Crystal  Case  Functional  Remark  log10 k_r (s⁻¹, ZPE-corrected, T = 125 °C)  log10 k_r (s⁻¹, ZPE-corrected, T = 400 °C)
near-interface Si dangling bond backed by three O, SiO2 on Si(110)  4.3 Å into the amorphous SiO2 from interface 2, total charge 0, reaction: Si• + NH3 → Si-NH2 + H  r2SCAN+rVV10 + transition-state theory with a kT/h prefactor  one path at one site in one model; the bonds that change differ from those named; not checked against measurements  9.4  11.1
an O vacancy near the interface of GeO2 on Ge(001)  2.1 Å into the amorphous GeO2 from interface 1, total charge 0, reaction: Ge-Ge + HF → Ge-F + H-Ge  r2SCAN + transition-state theory with a kT/h prefactor  one path at one site in one model; not checked against measurements  -5.9  2.0
an In dangling bond (backed by two P and one O) near the interface of Al2O3 on In-terminated InP(001)  0.5 Å into the InP from interface 1, the upper cation-terminated (001) face of InP against Al2O3, total charge +1, reaction: In-H → bare In + H in a nearby bond  HISS + transition-state theory with a kT/h prefactor  one path at one site in one model; the bonds that change differ from those named; not checked against measurements  4.3  8.1
an In dangling bond (backed by two As and one O) near the interface of HfO2 on In-terminated InAs(001)  0.3 Å into the InAs from interface 1, the upper cation-terminated (001) face of InAs against HfO2, total charge 0, reaction: In• + NH3 → In-NH2 + H  LC-ωPBE + transition-state theory with a kT/h prefactor  one path at one site in one model; the released atom ends up bonded, not free; not checked against measurements  1.4  6.3
Si•(Si₂Ge) dangling bond near the SiO2/Si0.5Ge0.5(001) interface with the Si0.5Ge0.5 held to the Si in-plane lattice  0.8 Å into the Si0.5Ge0.5 from interface 2, total charge 0, reaction: Si-H + HF → Si-F + H2  HISS + transition-state theory with a kT/h prefactor  one path at one site in one model; not checked against measurements  -11.0  -1.0